DFT results

At the PBEsol level, the Lu-Pd-Pb compound Lu2Pd2Pb [P4/mbm] (after r2SCAN structural relaxation) shows a ballistic conductance per unit area across the (001) plane of 0.556 ×10¹⁵ S/m², a ballistic conductance per unit area across the (100) plane of 0.433 ×10¹⁵ S/m², a ballistic conductance per unit area across the (110) plane of 0.431 ×10¹⁵ S/m², a ballistic conductance per unit area across the (101) plane of 0.592 ×10¹⁵ S/m² and a ballistic conductance per unit area across the (111) plane of 0.596 ×10¹⁵ S/m².
At the LAK level, γ-TiAl [P4/mmm] (r2SCAN structure) shows a ballistic conductance per unit area across the (001) plane of 0.720 ×10¹⁵ S/m², a ballistic conductance per unit area across the (100) plane of 0.824 ×10¹⁵ S/m², a ballistic conductance per unit area across the (110) plane of 0.837 ×10¹⁵ S/m², a ballistic conductance per unit area across the (101) plane of 0.829 ×10¹⁵ S/m² and a ballistic conductance per unit area across the (111) plane of 0.844 ×10¹⁵ S/m².
At the PBEsol level, YCoC2 [Amm2] (r2SCAN structure, axes a < b < c) shows a ballistic conductance per unit area across the (111) plane of 0.315 ×10¹⁵ S/m².
At the r²SCAN + SOC level, CsCl-type LuIr (after r2SCAN structural relaxation) shows a ballistic conductance per unit area across the (001) plane of 0.239 ×10¹⁵ S/m², a ballistic conductance per unit area across the (110) plane of 0.264 ×10¹⁵ S/m² and a ballistic conductance per unit area across the (111) plane of 0.273 ×10¹⁵ S/m².
At the LAK level, the palladium telluride Pd3Te2 [Cmcm] (r²SCAN geometry, a < c < b setting) shows a ballistic conductance per unit area across the (001) plane of 0.642 ×10¹⁵ S/m², a ballistic conductance per unit area across the (100) plane of 0.612 ×10¹⁵ S/m², a ballistic conductance per unit area across the (010) plane of 0.415 ×10¹⁵ S/m², a ballistic conductance per unit area across the (110) plane of 0.598 ×10¹⁵ S/m², a ballistic conductance per unit area across the (101) plane of 0.624 ×10¹⁵ S/m² and a ballistic conductance per unit area across the (011) plane of 0.616 ×10¹⁵ S/m².
According to LAK, the barium aluminum germanide BaAl2Ge2 [I4/mmm] (after r2SCAN structural relaxation) has a ballistic conductance per unit area across the (001) plane of 0.123 ×10¹⁵ S/m², a ballistic conductance per unit area across the (100) plane of 0.143 ×10¹⁵ S/m², a ballistic conductance per unit area across the (110) plane of 0.137 ×10¹⁵ S/m², a ballistic conductance per unit area across the (101) plane of 0.143 ×10¹⁵ S/m² and a ballistic conductance per unit area across the (111) plane of 0.138 ×10¹⁵ S/m².
According to TASK, B19 AuCd (remark: not checked against measurements) has a ballistic conductance per unit area across the (001) plane of 0.781 ×10¹⁵ S/m², a ballistic conductance per unit area across the (100) plane of 0.818 ×10¹⁵ S/m², a ballistic conductance per unit area across the (010) plane of 0.808 ×10¹⁵ S/m², a ballistic conductance per unit area across the (110) plane of 0.810 ×10¹⁵ S/m², a ballistic conductance per unit area across the (101) plane of 0.813 ×10¹⁵ S/m² and a ballistic conductance per unit area across the (011) plane of 0.793 ×10¹⁵ S/m².
At the r2SCAN level, the Y-Cu-Sn compound Y3Cu4Sn4 [Immm] (r2SCAN-optimized geometry with lattice parameters a < b < c) shows a ballistic conductance per unit area across the (111) plane of 0.258 ×10¹⁵ S/m².
At the r²SCAN + SOC level, the vanadium iridium boride V2IrB2 [Pnnm] (r2SCAN-relaxed structure, c < a < b) shows a ballistic conductance per unit area across the (001) plane of 0.633 ×10¹⁵ S/m², a ballistic conductance per unit area across the (100) plane of 0.375 ×10¹⁵ S/m², a ballistic conductance per unit area across the (010) plane of 0.438 ×10¹⁵ S/m², a ballistic conductance per unit area across the (110) plane of 0.392 ×10¹⁵ S/m², a ballistic conductance per unit area across the (101) plane of 0.600 ×10¹⁵ S/m² and a ballistic conductance per unit area across the (011) plane of 0.621 ×10¹⁵ S/m².
At the HSE06 level, the iridium copper boride IrCuB [Fdd2] (r2SCAN-relaxed structure, c < a < b) shows a ballistic conductance per unit area across the (111) plane of 0.168 ×10¹⁵ S/m².
According to PBEsol, the Ca-Ni-Zn compound CaNi2Zn3 [P6/mmm] (after r2SCAN structural relaxation) has a ballistic conductance per unit area across the (0001) plane of 0.751 ×10¹⁵ S/m², a ballistic conductance per unit area across the (10-10) plane of 0.499 ×10¹⁵ S/m², a ballistic conductance per unit area across the (11-20) plane of 0.490 ×10¹⁵ S/m² and a ballistic conductance per unit area across the (10-11) plane of 0.758 ×10¹⁵ S/m².
According to r²SCAN + SOC, the Mg-Ir compound MgIr2 [P6_3/mmc] (after r2SCAN structural relaxation) has a ballistic conductance per unit area across the (0001) plane of 0.588 ×10¹⁵ S/m², a ballistic conductance per unit area across the (10-10) plane of 0.496 ×10¹⁵ S/m², a ballistic conductance per unit area across the (11-20) plane of 0.491 ×10¹⁵ S/m² and a ballistic conductance per unit area across the (10-11) plane of 0.542 ×10¹⁵ S/m².
At the LAK level, the molybdenum nickel nitride Mo3Ni2N [P4_132] (after r2SCAN structural relaxation) shows a ballistic conductance per unit area across the (001) plane of 0.182 ×10¹⁵ S/m², a ballistic conductance per unit area across the (110) plane of 0.168 ×10¹⁵ S/m² and a ballistic conductance per unit area across the (111) plane of 0.175 ×10¹⁵ S/m².
According to PBEsol, the Y-Pd compound YPd [Cmcm] (r²SCAN geometry, a < c < b setting) has a ballistic conductance per unit area across the (111) plane of 0.667 ×10¹⁵ S/m².
At the HSE06 level, MoRhP [Pnma] (r2SCAN structure, axes b < a < c) shows a ballistic conductance per unit area across the (111) plane of 0.201 ×10¹⁵ S/m².
At the LAK level, the calcium nickel silicide CaNi2Si2 [I4/mmm] (remark: not checked against measurements) shows a ballistic conductance per unit area across the (001) plane of 0.634 ×10¹⁵ S/m², a ballistic conductance per unit area across the (100) plane of 0.831 ×10¹⁵ S/m², a ballistic conductance per unit area across the (110) plane of 0.795 ×10¹⁵ S/m², a ballistic conductance per unit area across the (101) plane of 0.828 ×10¹⁵ S/m², a ballistic conductance per unit area across the (111) plane of 0.806 ×10¹⁵ S/m² and an orientation-averaged ballistic conductance per unit area of 0.790 ×10¹⁵ S/m².
According to LAK, LaIr2B2C [I4/mmm] (after r2SCAN structural relaxation) has a ballistic conductance per unit area across the (001) plane of 0.459 ×10¹⁵ S/m², a ballistic conductance per unit area across the (100) plane of 0.641 ×10¹⁵ S/m², a ballistic conductance per unit area across the (110) plane of 0.633 ×10¹⁵ S/m², a ballistic conductance per unit area across the (101) plane of 0.619 ×10¹⁵ S/m² and a ballistic conductance per unit area across the (111) plane of 0.624 ×10¹⁵ S/m².
At the LAK level, lithium (Li) [Fm-3m] (after r2SCAN structural relaxation) shows a ballistic conductance per unit area across the (001) plane of 0.745 ×10¹⁵ S/m², a ballistic conductance per unit area across the (110) plane of 0.796 ×10¹⁵ S/m² and a ballistic conductance per unit area across the (111) plane of 0.781 ×10¹⁵ S/m².
According to r2SCAN, Au3In2 [P-3m1] (r2SCAN structure) (remark: the lattice has imaginary phonons at 295 K in one or more functionals) has a ballistic conductance per unit area across the (0001) plane of 0.510 ×10¹⁵ S/m², a ballistic conductance per unit area across the (10-10) plane of 0.607 ×10¹⁵ S/m², a ballistic conductance per unit area across the (11-20) plane of 0.590 ×10¹⁵ S/m² and a ballistic conductance per unit area across the (10-11) plane of 0.598 ×10¹⁵ S/m².
At the HSE06 level, the Sr-Co-Al compound SrCo2Al9 [P6/mmm] (after r2SCAN structural relaxation) shows a ballistic conductance per unit area across the (0001) plane of 0.265 ×10¹⁵ S/m², a ballistic conductance per unit area across the (10-10) plane of 0.183 ×10¹⁵ S/m², a ballistic conductance per unit area across the (11-20) plane of 0.179 ×10¹⁵ S/m² and a ballistic conductance per unit area across the (10-11) plane of 0.260 ×10¹⁵ S/m².
According to PBEsol, YPtSn [Pnma] (r2SCAN structure, axes b < a < c) has a ballistic conductance per unit area across the (111) plane of 0.447 ×10¹⁵ S/m².
According to r2SCAN, the iridium silicide Ir2Si [Pnma] (r2SCAN-relaxed structure, b < a < c) has a ballistic conductance per unit area across the (001) plane of 0.361 ×10¹⁵ S/m², a ballistic conductance per unit area across the (100) plane of 0.468 ×10¹⁵ S/m², a ballistic conductance per unit area across the (010) plane of 0.452 ×10¹⁵ S/m², a ballistic conductance per unit area across the (110) plane of 0.457 ×10¹⁵ S/m², a ballistic conductance per unit area across the (101) plane of 0.427 ×10¹⁵ S/m² and a ballistic conductance per unit area across the (011) plane of 0.445 ×10¹⁵ S/m².
At the r²SCAN + SOC level, Hf2S [P63/mmc] (r2SCAN structure) shows a ballistic conductance per unit area across the (0001) plane of 0.261 ×10¹⁵ S/m², a ballistic conductance per unit area across the (10-10) plane of 0.301 ×10¹⁵ S/m², a ballistic conductance per unit area across the (11-20) plane of 0.304 ×10¹⁵ S/m² and a ballistic conductance per unit area across the (10-11) plane of 0.304 ×10¹⁵ S/m².
At the r2SCAN level, the lithium nickel phosphide LiNi2P2 [I4/mmm] (after r2SCAN structural relaxation) shows a ballistic conductance per unit area across the (001) plane of 0.618 ×10¹⁵ S/m², a ballistic conductance per unit area across the (100) plane of 0.685 ×10¹⁵ S/m², a ballistic conductance per unit area across the (110) plane of 0.672 ×10¹⁵ S/m², a ballistic conductance per unit area across the (101) plane of 0.676 ×10¹⁵ S/m² and a ballistic conductance per unit area across the (111) plane of 0.666 ×10¹⁵ S/m².
At the PBEsol level, scandium monogermanide (ScGe) [Cmcm] (remark: not checked against measurements) shows a ballistic conductance per unit area across the (111) plane of 0.577 ×10¹⁵ S/m² and an orientation-averaged ballistic conductance per unit area of 0.485 ×10¹⁵ S/m².
At the r²SCAN + SOC level, Y3Ni4B4C3 [I4/mmm] (r2SCAN structure) shows a ballistic conductance per unit area across the (001) plane of 0.278 ×10¹⁵ S/m², a ballistic conductance per unit area across the (100) plane of 0.382 ×10¹⁵ S/m², a ballistic conductance per unit area across the (110) plane of 0.417 ×10¹⁵ S/m², a ballistic conductance per unit area across the (101) plane of 0.381 ×10¹⁵ S/m² and a ballistic conductance per unit area across the (111) plane of 0.416 ×10¹⁵ S/m².
According to HSE06, D022 VNi3 (after r2SCAN structural relaxation) has a ballistic conductance per unit area across the (001) plane of 0.564 ×10¹⁵ S/m², a ballistic conductance per unit area across the (100) plane of 0.593 ×10¹⁵ S/m², a ballistic conductance per unit area across the (110) plane of 0.638 ×10¹⁵ S/m², a ballistic conductance per unit area across the (101) plane of 0.587 ×10¹⁵ S/m² and a ballistic conductance per unit area across the (111) plane of 0.629 ×10¹⁵ S/m².
At the PBEsol level, Ca2AgSi3 [Fmmm] (r2SCAN structure, axes a < b < c) shows a ballistic conductance per unit area across the (111) plane of 0.127 ×10¹⁵ S/m².
According to LAK, Sc4NCl6 [Pbam] (r2SCAN structure, axes c < a < b) has a ballistic conductance per unit area across the (001) plane of 0.313 ×10¹⁵ S/m², a ballistic conductance per unit area across the (100) plane of 0.0403 ×10¹⁵ S/m², a ballistic conductance per unit area across the (010) plane of 0.0401 ×10¹⁵ S/m², a ballistic conductance per unit area across the (110) plane of 0.0402 ×10¹⁵ S/m², a ballistic conductance per unit area across the (101) plane of 0.300 ×10¹⁵ S/m² and a ballistic conductance per unit area across the (011) plane of 0.301 ×10¹⁵ S/m².
At the PBEsol level, Hf2Rh [Fd-3m] (r2SCAN structure) shows a ballistic conductance per unit area across the (001) plane of 0.318 ×10¹⁵ S/m², a ballistic conductance per unit area across the (110) plane of 0.347 ×10¹⁵ S/m² and a ballistic conductance per unit area across the (111) plane of 0.361 ×10¹⁵ S/m².
At the r2SCAN level, ScNi [Pm-3m] (r2SCAN structure) shows a ballistic conductance per unit area across the (001) plane of 0.925 ×10¹⁵ S/m², a ballistic conductance per unit area across the (110) plane of 1.05 ×10¹⁵ S/m² and a ballistic conductance per unit area across the (111) plane of 1.11 ×10¹⁵ S/m².
At the PBEsol level, Sr2Pd3P3 [Immm] (r2SCAN structure, axes a < b < c) shows a ballistic conductance per unit area across the (001) plane of 0.161 ×10¹⁵ S/m², a ballistic conductance per unit area across the (100) plane of 0.308 ×10¹⁵ S/m², a ballistic conductance per unit area across the (010) plane of 0.290 ×10¹⁵ S/m², a ballistic conductance per unit area across the (110) plane of 0.331 ×10¹⁵ S/m², a ballistic conductance per unit area across the (101) plane of 0.308 ×10¹⁵ S/m² and a ballistic conductance per unit area across the (011) plane of 0.289 ×10¹⁵ S/m².